We ran SevenNet-l3i5 (machine-learned potential) on Y2Sc3AlN6 (P3m1) and found that its ΔE_f is -1.66 eV per atom.
When Tl2AuInCl6 (thallium gold indium chloride) (P-3m1) is calculated with PBE, the ΔE_f is -0.85 eV per atom.
We ran PET-MAD-S 1.6 (machine-learned potential) on In2YAlN4 (indium yttrium aluminum nitride) (Cm) and found that its ΔE_f is -0.81 eV per atom.
When CaCdCl4 (C2/m) is calculated with PBEsol+D3, the ΔE_f is -2.07 eV per atom.
We ran PBEsol on HfV4Si3 (hafnium vanadium silicide) (I4/mcm) and found that its ΔE_f is -0.48 eV per atom.
We ran PBE on intermetallic Zr2Au2In (P4/mbm) and found that its ΔE_f is -0.50 eV per atom.
When KAuSeO6 (P312) is calculated with PBE, the ΔE_f is -0.60 eV per atom.
When CrB-type ThRh is calculated with r²SCAN, the ΔE_f is -1.01 eV per atom. Experimentally, it has a formation enthalpy of -232.6 kJ/mol (orthorhombic, 298 K).